{"formula": "rhombohedral BaTiO3", "sg": "R3m", "case": "+1% biaxial strain in the (10-10) plane", "xc": "vdW-DF-C09", "computed lowest direct band-gap energy E_dir [eV]": 2.550, "experimental value": "unstrained BaTiO3 (tetragonal, P4mm): smallest direct gap = 3.13 eV (single crystal, 298 K, from k^2 extrapolation, optical absorption edge)"}
{"formula": "rutile SnO2", "sg": "P42/mnm", "case": "-1.2% biaxial strain in the (100) plane", "xc": "r2SCAN-L", "computed lowest direct band-gap energy E_dir [eV]": 1.379, "experimental value": "unstrained SnO2 (P42/mnm): band gap = 3.5 eV (approximate)"}
{"formula": "Ga4S3Te", "sg": "P3m1", "case": "(0001)-plane biaxial strain: -1.5%", "xc": "ωB97X", "computed lowest direct band-gap energy E_dir [eV]": 5.201}
{"formula": "HgMgSe4Zn2", "sg": "P3m1", "xc": "BEEF-vdW", "computed lowest direct band-gap energy E_dir [eV]": 0.321}
{"formula": "chalcopyrite As2SiZn", "sg": "I-42d", "xc": "HSE06", "computed lowest direct band-gap energy E_dir [eV]": 1.804, "experimental value": "smallest direct gap = 2.13 eV (chalcopyrite, 300 K, A transition, pseudodirect material)"}
{"formula": "BaBi2O2Se3Sr", "sg": "Cm", "xc": "r²SCAN", "computed lowest direct band-gap energy E_dir [eV]": 1.636}
{"formula": "GaIn2N4Sc", "sg": "Cm", "case": "(100)-plane biaxial strain: -2%", "xc": "LDA", "computed lowest direct band-gap energy E_dir [eV]": 1.718}
{"formula": "AgLaOS", "sg": "P4/nmm", "xc": "PBEsol+U", "remark": "doubtful: differences from other cells or methods may come from unequal k-meshes, smearings or other settings", "computed lowest direct band-gap energy E_dir [eV]": 1.245}